| Crystal | Space group | Functional | Remark | Result |
|---|---|---|---|---|
| Mn2Si | P-62m | r2SCAN | - | decomposition energy (negative if stable) 29 meV per atom; density of states at the Fermi level 0.35 per eV per atom |
| TlGaO2 | R32 | r2SCAN+rVV10 | - | decomposition energy (negative if stable) -11 meV per atom |
| 2H-WTe2 | - | r2SCAN+D4 | with spin-orbit coupling | decomposition energy (negative if stable) 44 meV per atom |
| ordered Na1.5Li1.5As | Cmce | r2SCAN | - | decomposition energy (negative if stable) 20 meV per atom |
| Ba3HgAl2O5Te | P213 | r2SCAN | with spin-orbit coupling | decomposition energy (negative if stable) 112 meV per atom |
| Sc2Ga3O6H(OH) | P2/m | HSE06 | - | decomposition energy (negative if stable) 33 meV per atom |
| KPbLaSn2Te5 | R3m | HSE06+D3 | - | decomposition energy (negative if stable) 27 meV per atom |
| ZnInN2 | I-42d | r2SCAN+rVV10 | - | decomposition energy (negative if stable) 317 meV per atom; density of states at the Fermi level 0.61 per eV per atom |
| TlPbZrTaO6 | Aem2 | HSE06 | - | decomposition energy (negative if stable) 45 meV per atom |
| PbLaBi3Nb2O11Te | P2_1 | r2SCAN | - | decomposition energy (negative if stable) 35 meV per atom |
| Mn2Ni8Ga3Al2Si | R-3m | r2SCAN | - | decomposition energy (negative if stable) 39 meV per atom; density of states at the Fermi level 0.47 per eV per atom |
| WRe3 | P63/mmc | r2SCAN | - | decomposition energy (negative if stable) 176 meV per atom; density of states at the Fermi level 1.02 per eV per atom |